| Crystal | Case | Theory | Remark | Result |
|---|---|---|---|---|
| hydrogen-terminated germanium (110) with one Ge-H bond per top-layer atom | etch step (*Ge)(*GeH)2GeH + H(g) → (*GeH)2GeH2 + *Ge• (H• breaking the Ge-Ge back bond), 1.36 nm² supercell | r2SCAN+rVV10 | not checked against measurements | reaction energy from separated reactants to product -1.01 eV |
| clean Co(0001) | reaction EtOH → C2H5O* + H* (by C-H scission; EtOH = ethanol), 0.84 nm² surface unit cell | rev-vdW-DF2//r2SCAN+rVV10 | not checked against measurements | ΔE_rxn (separated reactants → adsorbed products) -0.47 eV |
| SiFI* ⟶ SiI* + F* at the Si-terminated (011) facet of RhSi (MnP structure type, lattice constants b < a < c) | - | r2SCAN+rVV10//rev-vdW-DF2 | not checked against measurements | reaction energy relative to isolated adsorbed species, without coadsorbate interactions 0.10 eV |
| the reaction Ti(N(CH3)2)4* → Ti(N(CH3)2)3* + N(CH3)2* on Si-terminated C54-TiSi2(111) precovered with 8.8 Si per nm² | 1.82 nm² cell | optB88-vdW//rev-vdW-DF2 | this method puts whole depositions too far uphill; the surface itself rearranges; the search may have missed a lower arrangement of the layer | reaction energy relative to isolated adsorbed species, without coadsorbate interactions -0.51 eV |
| CH₃NCH* → CH₃N* + CH* on the Si-terminated HfSi(210) surface (b < c < a) | - | rev-vdW-DF2 | not checked against measurements | reaction energy relative to isolated adsorbed species, without coadsorbate interactions -0.93 eV |
| methylated amorphous SiO2 (a model of SiOCH), with 2.8 Si-CH3 and 1.4 OH per nm² | reaction HCOOH → O2CH* + H* (by O-H scission, opening one of the surface's Si-O bonds), 1.45 nm² cell | rev-vdW-DF2//r2SCAN+rVV10 | not checked against measurements; one patch of a glass that a learned potential made; the slab may have a lower form | ΔE_rxn (separated reactants → adsorbed products) 0.29 eV |
| Al(N(CH₃)₂)F* → AlF* + N(CH₃)₂* on the Al-terminated Al₃Ta(110) surface | - | r2SCAN+rVV10//rev-vdW-DF2 | this method puts whole depositions too far uphill | reaction energy relative to isolated adsorbed species, without coadsorbate interactions 0.81 eV |
| dissociation of adsorbed CoH(PF₃)₂ into adsorbed CoH(PF₃) and PF₃ on the Si-terminated CoSi₂(111) surface | - | optB88-vdW//rev-vdW-DF2 | this method puts whole depositions too far uphill | reaction energy relative to isolated adsorbed species, without coadsorbate interactions -0.82 eV |
| the reaction SiN(C(CH3)(NCH3))(CH3)* → Me-amd* + Si* on Ru/Si-terminated CsCl-type RuSi(110) | Me-amd: N,N'-dimethylacetamidinate | rev-vdW-DF2 | not checked against measurements | reaction energy relative to isolated adsorbed species, without coadsorbate interactions 0.09 eV |
| the reaction CH2* → CH* + H* on Al-terminated RuAl(100) | - | RPBE//rev-vdW-DF2 | not checked against measurements | reaction energy relative to isolated adsorbed species, without coadsorbate interactions 0.60 eV |
| clean W(110) | reaction [C4H10O3Si]H* + MoCl5 → [C4H10O3Si]MoCl4* + HCl at a full inhibitor layer of butyltrihydroxysilane (bound by Si(nBu)(OH)3 → SiC4H11O3* + ½ H2; 5.4 per nm²), less one molecule per cell,, 1.48 nm² surface unit cell | r2SCAN+rVV10 | not checked against measurements; the reference layer relaxed to a lower form; the separated products may be too high | ΔE_r for non-interacting reactants going to non-interacting products -1.65 eV |
| amorphous HfO₂ film surface with an areal OH density of 6.7/nm² | reaction MoCl5 → MoCl4* + Cl* at a full inhibitor layer of acetic acid (bound by AcOH + OH* → C2H3O2* + H2O; 6.7 per nm²), less one molecule per cell,, 1.19 nm² surface unit cell | r2SCAN+rVV10 | not checked against measurements; one patch of a glass that a learned potential made; other bonds change too | ΔE_rxn (separated reactants → adsorbed products) 0.37 eV |
| hydroxylated monoclinic ZrO2(-111), with 4.5 bridging OH per nm² | reaction O-H* + Ru(EtCp)2 → O-Ru(EtCp)* + EtCpH (Ru(EtCp)2 = bis(ethylcyclopentadienyl)ruthenium) at a full inhibitor layer of butanethiol (bound by BuSH + OH* → C4H9S* + H2O; 3.0 per nm²), 1.33 nm² cell | r2SCAN+rVV10 | not checked against measurements; other bonds change too | ΔE_rxn (separated reactants → adsorbed products) 0.42 eV; ΔE_r for non-interacting reactants going to non-interacting products 1.27 eV |
| ZnO(0001) (wurtzite, hydroxylated, bridging OH 5.6/nm²) | reaction O-H* + SiMe3(NMe2) → O-SiMe3* + HNMe2 (SiMe3(NMe2) = (dimethylamino)trimethylsilane), 1.08 nm² surface unit cell | HSE06-D3(BJ)//r2SCAN+rVV10 | not checked against measurements; the polar slab has an unscreened field | ΔE_rxn (separated reactants → adsorbed products) -1.63 eV; ΔE_r for non-interacting reactants going to non-interacting products -1.05 eV; annealed-surface reaction energy, separated reactants to separated products -1.12 eV; ΔE_des (gaseous product) 0.58 eV |
| dissociation of Cl from adsorbed SiCl₂OC(CH₃)(CHC(CH₃)(O)), leaving SiClOC(CH₃)(CHC(CH₃)(O))* with Cl* also adsorbed, on the Ni/Si-terminated (111) facet of NiSi | - | rev-vdW-DF2 | not checked against measurements; the surface itself rearranges | reaction energy relative to isolated adsorbed species, without coadsorbate interactions -0.17 eV |
| reaction cyclo[CH₂CH₂CH₂CH₂CH₂CH]* → cyclo[CH₂CH₂CH₂CH₂CHCH]* + H* on Si-terminated Mo₃Si(110) | - | r2SCAN+rVV10//rev-vdW-DF2 | not checked against measurements | reaction energy relative to isolated adsorbed species, without coadsorbate interactions 0.96 eV |